Simulation summary

near-interface H-decorated C_Si defect in the polar-face SiO$_2$/4H-SiC stack, 6.4 Å into the 4H-SiC from interface 2, the C face, (000-1), of 4H-SiC against SiO2 / HSE06 hybrid DFT (remark: one site in one model; shallow levels aren't counted; the passivant doesn't stay bonded at the defect) / thermodynamically stable charge state with E$_F$ at the 4H-SiC valence band maximum 1 e / most stable charge state when E$_F$ lies at the CBM of 4H-SiC -1 e